First-principles data

Zr2ZnIn in I4/mmm | HSE06 | mean density of states in a window of roughly ±0.2 eV centred on EF: 0.613 states/eV per atom | average band velocity magnitude at EF: 4.577 10⁵ m/s
CuGa3AsPTe2 in I212121 | r2SCAN | harmonic mean of the directional hole effective masses: 0.166 m0 | ΔH_mix relative to CuGa3As2Te2 (P-4m2) and CuGa3P2Te2 (P-4m2): 0.551 meV per atom
barium nickel trioxide in P63mc, Mo incorporated on the Ni sublattice, substitution level 1/6 | PBEsol | unit cell dimension a: 5.631 angstrom | length of lattice vector c: 4.843 angstrom | mean dopant–neighbour distance over the 6 closest atoms: 1.935 angstrom | ΔV_atom/V_atom: 2.661 %
Rh2Cu5 in P-1, neutral H interstitial, 28-atom cell | HSE06 | mean density of states in a window of roughly ±0.4 eV centred on EF: 0.486 states/eV per atom
Mg2MnNi3 in P63/mmc, neutral Mn vacancy defect, pure-element reservoirs, 36-atom supercell | PET-OMat-S (machine-learned potential) | formation energy: 1.43 eV
TaSn3SSe7 in P3m1 | TASK | mean density of states in a window of roughly ±0.4 eV centred on EF: 0.193 states/eV per atom
(100) BaAu4As2 surface in C2/m, 12.0 Å thin film | AM05 | mean density of states in a window of roughly ±0.2 eV centred on EF: 0.193 states/eV per atom
BaSr2Cu in R3m, neutral antisite Sr on the Ba sublattice, supercell size: 28 atoms | r2SCAN | average nearest-neighbor outward relaxation at the defect site: -0.017 angstrom | largest displacement magnitude among host-lattice atoms: 0.022 angstrom
Nb4RhPt3 in P4/mmm | PET-OMAD-S (machine-learned potential) | formation enthalpy: -0.59 eV per atom
Sc2TiVO6 in R3, Hf incorporated on the Sc sublattice (site 2 of 2), x_Hf = 25% | r2SCAN (remark: not the ground state) | largest local magnetic moment (spin contribution): 2.187 Bohr magnetons
Sc2In4Te5S3 in Pm | rev-vdW-DF2 | formation enthalpy: -0.73 eV per atom
Ba2Cu3Se2O2 in I4/mmm | HSE06 | calculated Eg: 0.00 eV
KAg3ClF5 in Pm | PBEsol (remark: doubtful: the cell and its end members may not have kept one structure) | ΔH_mix relative to KAg3Cl6 (Cmmm) and KAg3F6 (Cmmm): 12.65 meV per atom
CoNiAl in I41md, Ge substituting for Al (next to 2 Al, 6 Co and 4 Ni), 12.5% Ge | PBEsol | mean density of states in a window of roughly ±0.4 eV centred on EF: 1.111 states/eV per atom | spin polarization near the Fermi level: -36.87 % | net magnetic moment of the simulation cell (spin only): 7.067 Bohr magnetons | largest local magnetic moment (spin contribution): 0.955 Bohr magnetons
Ag4Al5 in C2/m, Mg incorporated on the Ag sublattice (next to 5 Ag and 7 Al), substitution level 1/12 | r2SCAN | mean density of states in a window of roughly ±0.4 eV centred on EF: 0.313 states/eV per atom
SnGeAs4Te8 in C2/m | BEEF-vdW | ΔH_mix relative to GeAs2Te4 (R-3m) and SnAs2Te4 (R-3m): 2.903 meV per atom
Sr2MgRhO6 in I4/m, neutral O vacancy (4-fold site), 30-atom cell | PBEsol (remark: not the ground state) | mean density of states in a window of roughly ±0.4 eV centred on EF: 0.450 states/eV per atom | spin polarization near the Fermi level: -23.40 % | net magnetic moment of the simulation cell (spin only): 6.424 Bohr magnetons | largest local magnetic moment (spin contribution): 0.940 Bohr magnetons
Ba3SrNb2O9 in P-3m1, Rb incorporated on the Ba sublattice (12-fold site), substitution level 1/9 | r2SCAN | calculated largest energy gap near the Fermi level: 3.217 eV | calculated E_gap (HOMO-LUMO): 0.000 eV
ScNbSi in P4/nmm, neutral Nb vacancy defect, supercell size: 24 atoms | LDA (remark: doubtful: the average over energy may be far from the value at the Fermi level itself, and can even change the other way) | mean density of states in a window of roughly ±0.4 eV centred on EF: 0.829 states/eV per atom
Pb4SnSeTe4 in R-3m | LDA (remark: doubtful: it includes the strain energy of another functional's geometry) | formation enthalpy: -0.37 eV per atom
(110) ZrPd5In4 surface in P4/mmm, 9.4 Å thin film | r2SCAN+SOC (remark: doubtful) | mean density of states in a window of roughly ±0.2 eV centred on EF: 0.420 states/eV per atom
La3Sb in Pm-3m | r2SCAN | unit cell dimension a: 5.003 angstrom
(100) Cd2HgS3 surface in Cmc21, 12.4 Å thin film | HSE06 | E_vac − E_VBM: 6.42 eV
Ta4V4Ga3Ge in P2/m | HSE06 | formation enthalpy: -0.34 eV per atom
MgIrGe in P-62m, Ga incorporated on the Ge sublattice (next to 3 Ir and 6 Mg), substitution level 1/9 | PBEsol | substitutional energy: 0.15 eV
D024 TiPt3 in P63/mmc | WC | mean density of states in a window of roughly ±0.4 eV centred on EF: 0.563 states/eV per atom
Y2InN in Cmcm, (001) surface, 9.6 Å film | r2SCAN | average nearest-neighbor distance: 2.521 angstrom | separation of the film's two opposite outermost atomic planes: 7.657 angstrom | minimum atomic pair distance r_min: 2.301 angstrom
HfPd3Ga2 in P-3m1 | PBEsol | mean density of states in a window of roughly ±0.4 eV centred on EF: 0.455 states/eV per atom
TiTaNb2N4 in P4mm, neutral antisite Nb on the Ti sublattice, supercell size: 32 atoms | v2-sregTM | mean density of states in a window of roughly ±0.4 eV centred on EF: 0.431 states/eV per atom
MgYAlGe2 in P3m1 | PBEsol | mean density of states in a window of roughly ±0.4 eV centred on EF: 0.177 states/eV per atom
Ge2N2O in Cmc21, Re substituting for Ge, 8.33% Re | PBEsol | net magnetic moment of the simulation cell (spin only): 1 Bohr magnetons | largest local magnetic moment (spin contribution): 0.398 Bohr magnetons
Cu6InO8 in I4/mmm, N incorporated on the O sublattice, substitution level 1/16 | HSE06 | mean density of states in a window of roughly ±0.4 eV centred on EF: 0.315 states/eV per atom